According to r2SCAN+D3(BJ)-ATM+SOC, Rb3LuSc2Po6 [C2/m] has a mixing enthalpy with respect to R-3m RbScPo2 and R-3m RbLuPo2 of 1.567 meV per atom.